| formula | system | method | remark | infrared intensity (per cell, field normal to the surface) [km/mol] |
|---|---|---|---|---|
| otherwise H-passivated (110) surface of Si | band of the Ge-Si stretch of SiH2 bonded to Cl and Ge (mixed with the motion of the slab's own bonds; one mode per cell) at the reacting site before the step SiH2Cl* → SiH* + HCl(g) (at two bonded surface atoms (Ge-SiH2Cl and Ge-H)), A$_{cell}$ = 1.3 nm² | rev-vdW-DF2 | not checked against measurements; less sure, as it couples to atoms that were held | 0.0 |
| hydroxylated α-cristobalite SiO$_{2}$(101) (single silanols, 4.9 OH/nm²) | band of the O-H stretch of weakly hydrogen-bonded OH bonded to Si (2 modes per cell) at the reacting site before the step O-H* + Mo(NtBu)2(NMe2)2 → O-Mo(NtBu)2(NMe2)* + HNMe2, A$_{cell}$ = 1.6 nm² | rev-vdW-DF2 | not checked against measurements | 33 |
| β-Si$_{3}$N$_{4}$(0001) (NH$_{2}$: 6.0 nm⁻², NH: 6.0 nm⁻²) | band of the symmetric N-H stretch of hydrogen-bonded NH2 bonded to Si (one mode per cell) at the reacting site after the step N-H* + MoF6 → N-MoF5* + HF, A$_{cell}$ = 1.5 nm² | r2SCAN+rVV10 | not checked against measurements; the product may have lower forms | 3.9 |